{"compound": "Ti2TaCu3", "space_group": "P3m1", "system": "at 5 GPa", "method": "GGA-PBEsol", "density of electronic states g(E) within roughly 0.2 eV on either side of the Fermi level [states/eV per atom]": 1.028}
{"compound": "magnesium methanide", "space_group": "Fm-3m", "system": "[001] axis strained uniaxially by -1.2%", "method": "r²SCAN+D4", "atomic volume [A^3/atom]": 13}